First-principles data

Calculations on the reaction O-SiH3* + MeOH → O-SiH2(OMe)* + H2 (co-reactant's ligand exchange; following O-H* + SiH3(NiPr2) → O-SiH3* + HNiPr2; the grafted Si is bonded to one O of the surface) on α-cristobalite SiO2(101) with a single-silanol surface concentration of 4.9 × 10¹⁴ cm⁻² (lateral cell size 1.63 nm²) with HSE06-D3(BJ)//r²SCAN+rVV10 with a CCSD(T) cluster correction (remark: not checked against measurements) yield a reactant Ead (negative for exothermic adsorption) of -0.74 eV, a final-state energy with the by-product desorbed, referenced to the isolated reactants of -1.27 eV, an energy change on going from infinitely separated reactants to surface-bound products, before any desorb of -1.34 eV and a desorption energy of the gas-phase product of 0.07 eV.